Simulation summary

[r2SCAN+rVV10] CuAl3As2Se2 in P-4m2, (001) slab (remark: may be polar): surface energy per unit area = 1.27 J m-2
[HSEsol] Cu8ZnBe15Ga8Te32 in P-4: ρ = 5.68 g/cc, energy relative to the most stable decomposition products = 16 meV per atom
[r²SCAN] Sc2ZrBC3 in P4/mmm, ISPIN = 1: heat of formation = -0.79 eV/atom
[r²SCAN] ordered MgTe0.75S0.25 in Pmm2: ion-clamped dielectric constant = 4.78